Computed values

crystal & symmetry & system & theory & result \\
\hline
trigonal Rh7 Zr13 & P3m1 & - & r2SCAN meta-GGA & total magnetic moment per atom 0.00 Bohr magnetons per atom \\
tetragonal Ga2 Ge1 I2 & I-4m2 & temperature: 300, bands: hse06, carriers: holes, doping: 19 & derived from HSE06 and from r2SCAN's bands fitted to HSE06's (with spin-orbit coupling) & calculated E_g^SOC 1.50 eV \\